Simulation summary

With optB88-vdW+U, we obtain for TaV2MoO6 (space group R3) (at 5 GPa) (remark: doubtful) a total magnetic moment per atom of 0.3 μB per atom.
Calculations on Mo2MnVPt4 (space group Cmmm) with AM05 yield a total magnetic moment per atom of 0.3 μB per atom.
Calculations on Sc3FeO (space group Pm-3m) (-0.5% biaxial strain in the (111) plane) with DFT-r2SCAN yield a total magnetic moment per atom of 0.2 μB per atom.
Calculations on MnLi5 (space group Cmmm) (on the lattice of MnPt5) with DFT-PBEsol yield a total magnetic moment per atom of 0.6 μB per atom.